Calculated properties

When monoclinic NbTa<sub>5</sub>N<sub>6</sub> in Cm (+1% biaxial strain in the (010) plane) is calculated with r²SCAN, the lattice constant a is 10.53 Å, the unit cell dimension b is 5.797 Å, the c is 5.267 Å, the density is 12.90 g/cm3, the mean nearest-neighbour distance is 2.095 Å and the shortest Ta nearest-neighbour distance is 2.054 Å.